First-principles data

crystal, space group, functional, energy of formation [eV per atom]
tetragonal Ag3YMg2, P4/mmm, OFR2, -0.22